[HSE06+D3] hexagonal Te₂Se (P6₃mc, hexagonal), +1.5% uniaxial strain parallel to [0001]: mean electron effective mass = 0.12 m_e
[rev-vdW-DF2] monoclinic ordered Cd₀.₅Hg₀.₅S (P2₁/m, monoclinic): mean electron effective mass = 0.17 m_e
[mBJ] C2N2Te3 (Pnma): mean electron effective mass = 0.75 m_e
[r²SCAN] triclinic C₁₀H₄Cl₂N₂S (P-1, triclinic), pressure: 3 GPa (remark: doubtful): mean electron effective mass = 1.80 m_e
[OFR2] tetragonal Lu₂SnTe (I-42d, tetragonal) (remark: doubtful): mean electron effective mass = 1.03 m_e
[r2SCAN+D3(BJ)] monoclinic TeAsI (C2, monoclinic): mean electron effective mass = 0.41 m_e
[LDA] MgZn3O4 (Pmc21): mean electron effective mass = 0.22 m_e
[r²SCAN] orthorhombic ordered Al₀.₆In₀.₄N (Immm, orthorhombic), keeping the Sc₃In₂N₅ lattice: mean electron effective mass = 0.14 m_e
[HISS] triclinic C₆H₁₀Cl₄N₄Pt (P-1, triclinic), pressure: 1.5 GPa: mean electron effective mass = 2.40 m_e
[PBEsol] anatase TiO2 (I41/amd): mean electron effective mass = 0.56 m_e; vs experimental value: electron mass = 1 m_e (anatase, single crystal)
[MGGAC] Y2SiCrO8 (I-4): mean electron effective mass = 3.17 m_e
[r2SCAN+rVV10] MgAlInSnO6 (R3): mean electron effective mass = 0.29 m_e